HSE06-D3(BJ)//r2SCAN+rVV10 predicts that the reaction Al-O-H* + InMe3 → Al-O-InMe2* + CH4 (next cycle's ligand exchange; following O-H* + AlMe3 → O-AlMe2* + CH4 and then O-AlMe2* + H2O → O-AlMe(OH)* + CH4 and then O-AlMe(OH)* + H2O → O-Al(OH)2* + CH4; the grafted Al is bonded to one O and one OH of the surface) on (101) face of α-cristobalite (SiO2) bearing 4.9 single silanols (≡Si–OH) per square nanometre (cell area 1.63 nm²) (remark: r2SCAN+rVV10 missed its lab check on barriers; the reference surface relaxed to a lower form; the starting fragment isn't quite the equation's) has a forward barrier from the adsorbed state of 0.47 eV, a transition-state energy relative to the separated reactants of -0.66 eV and an E_a,rev (from adsorbed products) of 1.54 eV. HSE06-D3(BJ)//r2SCAN+rVV10 with a ωB97M-V cluster correction gives the etch step (*Ge)(*GeH)GeBr2 + HBr(g) → (*Ge)GeBr3 + *GeH2 (HBr breaking the Ge-Ge chain bond; once the site has reacted with 1 HBr) on Ge(110) surface with each topmost Ge atom bonded to one H atom (cell area 1.36 nm²) (remark: r2SCAN+rVV10 missed its lab check on barriers; other bonds change too) a forward barrier from the adsorbed state of 1.51 eV, a transition-state energy relative to the separated reactants of 1.26 eV, an E_a,rev of 1.20 eV and an effective barrier (largest energy rise from an earlier to a later state along the pathway) of 1.51 eV. HSE06-D3(BJ)//r2SCAN+rVV10 with a ωB97M-V cluster correction predicts that the etch step (*N)2(*NH)SiF + HF(g) + NH3(g) → (*N)(*NH)SiF2 + *NH + NH3(g) (HF breaking the Si-N back bond (to *N), with NH3 as the proton's relay) on β-Si3N4(0001) at surface densities of 6.0 F nm⁻² and 6.0 NH nm⁻² (cell area 1.50 nm²) (remark: r2SCAN+rVV10 missed its lab check on barriers) has a forward barrier from the adsorbed state of 1.22 eV and a transition-state energy relative to the separated reactants of 0.17 eV.